{"formula": "CrFeAs", "sg": "P4/nmm", "xc": "GGA-PBEsol", "remark": "doubtful", "net magnetic moment [μB per atom]": 0.3}
{"formula": "CoPdNi", "sg": "P3m1", "xc": "GGA-PBEsol", "net magnetic moment [μB per atom]": 0.9}
{"formula": "Zr", "case": "(0001) film, about 13 Å thick, with Ti for the outermost Zr", "xc": "GGA-PBE", "net magnetic moment [μB per atom]": 0.3}
{"formula": "As2Fe2K(101) surface", "sg": "#139", "case": "7.1 Å slab", "xc": "r2SCAN meta-GGA", "net magnetic moment [μB per atom]": 0.8}
{"formula": "CaCu5-type Co5La", "sg": "#191", "xc": "r2SCAN meta-GGA", "net magnetic moment [μB per atom]": 1.2, "observed": "saturation moment per atom = 1.21 μB"}
{"formula": "Heusler Co2SnTi(110) surface", "sg": "#225", "case": "4.2 Å slab", "xc": "GGA-PBEsol", "net magnetic moment [μB per atom]": 0.0}
{"formula": "Mn2P2PtRu(100) surface", "sg": "#31", "case": "7.3 Å slab", "xc": "r2SCAN meta-GGA", "net magnetic moment [μB per atom]": 1.2}
{"formula": "Ru9Hg3BC2", "sg": "P-3m1", "xc": "MS2", "net magnetic moment [μB per atom]": 0.4}
{"formula": "NbMnGe4", "case": "(100) film, about 8 Å thick ({001} on the underlying tetragonal axes), with Si for the outermost Ge", "xc": "GGA-PBE", "net magnetic moment [μB per atom]": 0.3}
{"formula": "FeMnNi2(110) surface", "sg": "#47", "case": "4.2 Å slab", "xc": "optB88-vdW", "net magnetic moment [μB per atom]": 2.1}
{"formula": "VOBr", "case": "sheet", "xc": "GGA-PBE", "net magnetic moment [μB per atom]": 0.7}
{"formula": "Al5Cu2Rh5Ti2", "sg": "#99", "xc": "optB88-vdW", "net magnetic moment [μB per atom]": 0.0}
{"formula": "MnSb", "sg": "P63/mmc", "case": "(11-20) surface, 8.0 Å film", "xc": "GGA-PBE", "net magnetic moment [μB per atom]": 1.6}
{"formula": "CoCu", "sg": "P-6m2", "case": "(11-20) surface, 4.9 Å film", "xc": "DFT-LDA", "net magnetic moment [μB per atom]": 0.8}
{"formula": "Ni2Pd(100) surface", "sg": "#71", "case": "6.6 Å slab", "xc": "BLYP", "net magnetic moment [μB per atom]": 0.6}
{"formula": "Fe2NiRu", "sg": "#123", "xc": "GGA-PBE", "net magnetic moment [μB per atom]": 1.7}
{"formula": "FeB-type MnB", "sg": "Pnma", "case": "(001) surface, 4.1 Å film", "xc": "GGA-PBE", "remark": "doubtful", "net magnetic moment [μB per atom]": 0.5}
{"formula": "Eu4Se3S", "sg": "Pm-3m", "xc": "PW91", "net magnetic moment [μB per atom]": 3.5}
{"formula": "L12 Fe3Ni", "xc": "GGA-PBEsol", "net magnetic moment [μB per atom]": 1.6}
{"formula": "Ni4O8SiTi", "sg": "#216", "xc": "PBE+U", "net magnetic moment [μB per atom]": 0.6}
{"formula": "Co", "case": "(0001)-oriented film, roughly 14 Å in thickness, outermost Co sites occupied by Ir", "xc": "GGA-PBE", "net magnetic moment [μB per atom]": 1.3}
{"formula": "Cu4Ni", "case": "(001)-oriented film, ~11 Å thick ({311} of the parent cubic lattice), outermost Cu replaced by Fe", "xc": "GGA-PBEsol", "net magnetic moment [μB per atom]": 0.7}
{"formula": "CoNiPt2", "sg": "#47", "xc": "GGA-PBEsol", "net magnetic moment [μB per atom]": 0.8}
{"formula": "Mn3Ge", "sg": "Pm-3m", "xc": "GGA-PBEsol", "net magnetic moment [μB per atom]": 1.3, "observed": "Mn3Ge (D0_22, I4/mmm): saturation moment per atom = 0.23 μB (298 K, composition Mn3.4Ge)"}
{"formula": "HfNb2VO8", "sg": "P2/m", "xc": "DFT-LDA", "net magnetic moment [μB per atom]": 0.2}
{"formula": "bcc Fe(111) surface", "sg": "#229", "case": "4.9 Å slab", "xc": "GGA-PBEsol", "net magnetic moment [μB per atom]": 2.7}
{"formula": "Mg3FeSi2O8", "sg": "Pmc21", "xc": "GGA-PBEsol", "net magnetic moment [μB per atom]": 0.3}
{"formula": "HfS4V", "sg": "#10", "xc": "r2SCAN+rVV10", "net magnetic moment [μB per atom]": 0.2}
{"formula": "Fe2Ni3", "case": "(100) film, about 7 Å thick ({211} on the underlying cubic axes), with Pt for the outermost Fe", "xc": "GGA-PBE", "net magnetic moment [μB per atom]": 1.0}
{"formula": "Br2Cr2ISb", "sg": "#25", "xc": "r2SCAN meta-GGA", "net magnetic moment [μB per atom]": 1.1}
{"formula": "CsMn2P2(101) surface", "sg": "#139", "case": "10.9 Å slab", "xc": "DFT-LDA", "net magnetic moment [μB per atom]": 0.8}
{"formula": "BiMn2Sb(11-20) surface", "sg": "#187", "case": "6.3 Å slab", "xc": "WC", "net magnetic moment [μB per atom]": 1.8}